DFT results

| Crystal | Symmetry | Case | Functional | Remark | E_vac − E_CBM [eV] |
|---|---|---|---|---|---|
| CaPS3 | - | neutral S-on-P antisite defect (S_{P}) in a sheet, 40-atom supercell | HISS | doubtful | 4.23 |
| InGaS2 | C2/c | (001) surface, 11.9 Å film | PBEsol | - | 3.91 |
| TlHBr2 | I4/mcm | (100) facet, t_film = 3.7 Å | HSE06 | - | 2.97 |
| NiRb2H4 | I4/mmm | (100) facet, t_film = 8.8 Å | HSE06 | - | 1.73 |
| η-uranium trioxide | - | (100) facet, t_film = 10.4 Å | HLE16 | - | 7.58 |
| monoclinic BiBa2SbO6 | - | (010) facet, t_film = 6.0 Å | r2SCAN | - | 2.59 |
| AsP | P21/m | sheet, 1 layer | optB86b-vdW | - | 4.19 |
| GaAl2PAs2 | Imm2 | (010) facet, t_film = 17.8 Å | HSE06@PBE | - | 3.97 |